Computed values

According to HSE06 + spin-orbit coupling, electron transport in SrP8N14 (Cmcm) has a peak τ-scaled power factor σS²/τ at 900 K of 18 ×10¹⁰ W/(m K² s).
At the GW (G0W0 from r2SCAN) level, AgHg2AlSe4 (I-42m) shows a computed band gap of 1.10 eV.
According to r2SCAN meta-GGA, the 197Au Mössbauer resonance in Au2Sr3Ge4 (C2/m) has an Au quadrupole splitting of 3.24 mm/s, an electric field gradient V_zz at Au of 30.6 ×10²¹ V/m² and an electric field gradient asymmetry η at the gold nucleus of 0.01.
At the HSE06 hybrid DFT level, a vacancy–carbon defect pair (V_N–C_N) in hexagonal BN (remark: C_N–v_N(0) is lower with its parts further apart) shows a total magnetisation (charge state 0) of 0 Bohr magnetons.
At the r2SCAN+rVV10 with HSE06 band edges level, a substitutional antimony impurity at the molybdenum site in molybdenite (MoS2) (P6_3/mmc) (in the growth that favours it most) (remark: further charges may be stable) shows a defect formation energy E^f for a mid-gap Fermi level of 3.17 eV.
According to r2SCAN meta-GGA, BaPdSe2O6 (C2/c) has an rms displacement of Ba along the a axis at 298 K of 0.125 angstrom, a b-axis RMS displacement of Ba at 298 K of 0.122 angstrom, a u_rms of Ba along c at 298 K of 0.101 angstrom, an rms displacement of Pd along the a axis at 298 K of 0.129 angstrom, a b-axis RMS displacement of Pd at 298 K of 0.090 angstrom and a u_rms of Pd along c at 298 K of 0.102 angstrom.
At the r2SCAN meta-GGA level, the 197Au Mössbauer resonance in ZnAuZr4C2 (P-6m2) shows an Au quadrupole splitting of -2.61 mm/s, an electric field gradient V_zz at Au of -24.6 ×10²¹ V/m² and an electric field gradient asymmetry η at the gold nucleus of 0.00.
According to r2SCAN meta-GGA, TaLaN3 (C2/m) has a cell volume per atom of 16.1 Å^3/atom.